Calculations on the gas-phase ion-pair formation e⁻ + WOI → WI⁺ + O⁻ + e⁻ with B2GP-PLYP-D3(BJ)//ωB97X-D3(BJ) (remark: not checked against measurements) yield a thermochemical threshold at 0 K of 13.82 eV.
Calculations on the gas-phase dissociative electron attachment e⁻ + SiMe2(NC4H8) → SiMe(NC4H8)⁻ + CH3 (ligand: pyrrolidino) with r2SCAN-D4//ωB97X-D3(BJ) (remark: not checked against measurements) yield a thermochemical threshold at 0 K of 2.03 eV.
With B2GP-PLYP-D3(BJ)//ωB97X-D3(BJ), we obtain for dissociative electron attachment to gas-phase IrOF2 yielding IrOF⁻ + F (remark: not checked against measurements) a thermochemical threshold at 0 K of 0.77 eV.
Calculations on the gas-phase ion-pair dissociation e⁻ + WHF → WF⁺ + H⁻ + e⁻ with B2GP-PLYP-D3(BJ)//ωB97X-D3(BJ) (remark: not checked against measurements) yield a thermochemical threshold at 0 K of 10.49 eV.
With CCSD(T)//ωB97X-D3(BJ), we obtain for the gas-phase ion-pair dissociation e⁻ + SnH2F → SnHF⁺ + H⁻ + e⁻ (remark: not checked against measurements) a thermochemical threshold at 0 K of 10.20 eV.
Calculations on dissociative electron attachment to gas-phase Hf(SiCl3)Cl3 yielding Hf(SiCl3)Cl2⁻ + Cl with PBE0-D3(BJ)//ωB97X-D3(BJ) (remark: not checked against measurements) yield a thermochemical threshold at 0 K of 3.26 eV.
With r2SCAN-D4//ωB97X-D3(BJ), we obtain for the gas-phase dissociative electron attachment e⁻ + HfF4(NHMe2) → HfF4⁻ + HNMe2 (remark: not checked against measurements) a thermochemical threshold at 0 K of 0.76 eV.
With B2GP-PLYP-D3(BJ)//ωB97X-D3(BJ), we obtain for the gas-phase ion-pair formation e⁻ + SiEtF2 → SiF2⁻ + C2H5⁺ + e⁻ (remark: not checked against measurements) a thermochemical threshold at 0 K of 9.45 eV.